crystal; space group; case; theory; remark; effective activation energy at 300 °C of diffusion by the W antisite-vacancy pair, formation plus migration (along c) [eV]; effective activation energy at 300 °C of diffusion by the divacancy, formation plus migration (along c) [eV]
WSi2; I4/mmm; 0.2 at% Si above stoichiometry; r2SCAN + dilute-defect thermodynamics; "this method missed its lab check on diffusion in compounds; a lower path may exist; uses lower magnetic states in which it wasn't relaxed; may not be converged with the cell's size"; 12.90; 8.26